Computed values

WSn2S6 (space group C2/m), +1% uniaxial strain along [010] by r2SCAN+rVV10 => longest distance from W to its first shell of neighbours 2.469 Å, mean transverse strain -0.172 %
WPO4F (space group C2/c), -1% biaxial strain in the (001) plane by r²SCAN => longest distance from W to its first shell of neighbours 2.005 Å, strain normal to the (001) plane 0.601 %
Zr2W2N3 (space group C2/m), +0.8% uniaxial strain along [100] by r²SCAN => longest distance from W to its first shell of neighbours 2.159 Å, mean transverse strain -0.236 %
WInO4 (space group Cmmm), -1% uniaxial strain along [010] by r²SCAN => longest distance from W to its first shell of neighbours 2.035 Å, mean transverse strain 0.227 %
monoclinic WO3 (space group P21/c), +1.5% biaxial strain in the (010) plane by GGA-PBEsol => longest distance from W to its first shell of neighbours 2.119 Å, strain normal to the (010) plane -0.245 %
NbWC2 (space group Pmm2), +2% uniaxial strain along [100] by r²SCAN => longest distance from W to its first shell of neighbours 2.245 Å, mean transverse strain -0.385 %
W2VS3Se3 (space group Cm), -1.5% biaxial strain in the (100) plane by r2SCAN+D3(BJ) => longest distance from W to its first shell of neighbours 2.539 Å, strain normal to the (100) plane 0.893 %
Ta3W2Mo3 (space group Immm), +1.6% uniaxial strain along [010] by r²SCAN => longest distance from W to its first shell of neighbours 3.217 Å, mean transverse strain -0.503 %
Mo2WPt6Cu3 (space group Cmmm), -1% biaxial strain in the (001) plane by r²SCAN => longest distance from W to its first shell of neighbours 2.745 Å, strain normal to the (001) plane 1.161 %
W4BC (space group P2/c), +0.75% biaxial strain in the (100) plane by r²SCAN => longest distance from W to its first shell of neighbours 2.174 Å, strain normal to the (100) plane -0.632 %
ordered ZrMo1.5W0.5O8 (space group P1), +0.5% biaxial strain in the (001) plane by r²SCAN => longest distance from W to its first shell of neighbours 2.054 Å, strain normal to the (001) plane -0.355 %
TaWCo6 (space group Pmm2) by GGA-PBEsol => longest distance from W to its first shell of neighbours 2.546 Å